Computed values

| Formula | Space group | Theory | Result |
|---|---|---|---|
| trigonal Hf10Ga6C (hafnium gallium carbide) | No. 162 | r²SCAN | product of resistivity and electron mean free path along the least favourable axis 36.6 ×10⁻¹⁶ Ω m² |
| tetragonal intermetallic Y3RuCu2 | No. 123 | r²SCAN | product of resistivity and electron mean free path along the least favourable axis 13.7 ×10⁻¹⁶ Ω m² |
| tetragonal ZnAlSb2 (zinc aluminum antimonide) | No. 122 | r2SCAN+rVV10 | product of resistivity and electron mean free path along the least favourable axis 18.6 ×10⁻¹⁶ Ω m² |
| tetragonal intermetallic V4Mo3Cr | No. 123 | r²SCAN | product of resistivity and electron mean free path along the least favourable axis 11.5 ×10⁻¹⁶ Ω m²; spin polarization of the current 1 % |
| RhPt4Cu3 | I4/mmm | r²SCAN | product of resistivity and electron mean free path along the least favourable axis 17.6 ×10⁻¹⁶ Ω m² |
| trigonal TbAl2Ge2 (terbium aluminum germanide) | No. 164 | r²SCAN | product of resistivity and electron mean free path along the least favourable axis 90.3 ×10⁻¹⁶ Ω m² |
| Y5Ir4Zn | P4/mmm | r²SCAN | product of resistivity and electron mean free path along the least favourable axis 37.2 ×10⁻¹⁶ Ω m² |
| rhombohedral intermetallic Sc2Ag4In | No. 166 | r²SCAN | product of resistivity and electron mean free path along the least favourable axis 16.3 ×10⁻¹⁶ Ω m² |
| orthorhombic intermetallic VNi4Ru | No. 63 | r²SCAN | product of resistivity and electron mean free path along the least favourable axis 14.5 ×10⁻¹⁶ Ω m² |
| tetragonal BaCuSnP (barium copper tin phosphide) | No. 129 | r2SCAN+rVV10 | product of resistivity and electron mean free path along the least favourable axis 130 ×10⁻¹⁶ Ω m² |
| tetragonal intermetallic BaSrCa2Rh | No. 123 | r²SCAN | product of resistivity and electron mean free path along the least favourable axis 35.6 ×10⁻¹⁶ Ω m²; spin polarization of the current -36 % |
| hexagonal CaIr3Ge2 (calcium iridium germanide) | No. 191 | r²SCAN | product of resistivity and electron mean free path along the least favourable axis 31.7 ×10⁻¹⁶ Ω m² |
| orthorhombic Y3Ru4Si12 (yttrium ruthenium silicide) | No. 64 | r²SCAN | product of resistivity and electron mean free path along the least favourable axis 53.1 ×10⁻¹⁶ Ω m² |
| Mg6RhAg2 | P-3m1 | r²SCAN | product of resistivity and electron mean free path along the least favourable axis 12.1 ×10⁻¹⁶ Ω m² |
| Mg6PdAu | I4/mmm | r²SCAN | product of resistivity and electron mean free path along the least favourable axis 14.3 ×10⁻¹⁶ Ω m² |
| tetragonal intermetallic RuRh4Pt5 | No. 123 | r²SCAN | product of resistivity and electron mean free path along the least favourable axis 6.23 ×10⁻¹⁶ Ω m²; spin polarization of the current -20 % |
| hexagonal ZrSb (zirconium antimonide) | No. 194 | r2SCAN+rVV10 | product of resistivity and electron mean free path along the least favourable axis 26.5 ×10⁻¹⁶ Ω m² |
| orthorhombic LaPdGe2 (lanthanum palladium germanide) | No. 63 | r²SCAN | product of resistivity and electron mean free path along the least favourable axis 41.0 ×10⁻¹⁶ Ω m² |
| anticotunnite magnesium silicide | - | r²SCAN | product of resistivity and electron mean free path along the least favourable axis 80.0 ×10⁻¹⁶ Ω m² |
| hexagonal intermetallic Mg14NiZn | No. 187 | r²SCAN | product of resistivity and electron mean free path along the least favourable axis 15.1 ×10⁻¹⁶ Ω m² |
| monoclinic Cu2FeBr6 (copper iron bromide) | No. 15 | r2SCAN+U+rVV10 | product of resistivity and electron mean free path along the least favourable axis 742 ×10⁻¹⁶ Ω m²; spin polarization of the current 100 % |
| orthorhombic intermetallic YAg7Zn5 | No. 44 | r²SCAN | product of resistivity and electron mean free path along the least favourable axis 14.4 ×10⁻¹⁶ Ω m² |
| rhombohedral intermetallic Pd2AuSn4 | No. 166 | r²SCAN | product of resistivity and electron mean free path along the least favourable axis 18.8 ×10⁻¹⁶ Ω m² |
| orthorhombic Ta4Ge2C | No. 55 | r²SCAN | product of resistivity and electron mean free path along the least favourable axis 23.6 ×10⁻¹⁶ Ω m² |
| ZrCrAl | Imma | r²SCAN | product of resistivity and electron mean free path along the least favourable axis 39.5 ×10⁻¹⁶ Ω m²; spin polarization of the current -5 % |
| YMg3Co | P21/m | r²SCAN | product of resistivity and electron mean free path along the least favourable axis 37.0 ×10⁻¹⁶ Ω m² |
| Ca2PtGe2Si | Fmmm | r²SCAN | product of resistivity and electron mean free path along the least favourable axis 45.3 ×10⁻¹⁶ Ω m² |
| tetragonal intermetallic MgHfPt6 | No. 123 | r²SCAN | product of resistivity and electron mean free path along the least favourable axis 13.8 ×10⁻¹⁶ Ω m² |
| rhombohedral CsAgMn2I8 (cesium silver manganese iodide) | No. 148 | r2SCAN+U+rVV10 | product of resistivity and electron mean free path along the least favourable axis 160 ×10⁻¹⁶ Ω m²; spin polarization of the current 100 % |
| monoclinic Y4SbAs2P | No. 10 | r2SCAN+rVV10 | product of resistivity and electron mean free path along the least favourable axis 136 ×10⁻¹⁶ Ω m² |
| PaCu4Si3 | P4/mmm | r²SCAN | product of resistivity and electron mean free path along the least favourable axis 22.2 ×10⁻¹⁶ Ω m² |
| monoclinic CrCeP2N6 | No. 15 | r²SCAN | product of resistivity and electron mean free path along the least favourable axis 156 ×10⁻¹⁶ Ω m²; spin polarization of the current 100 % |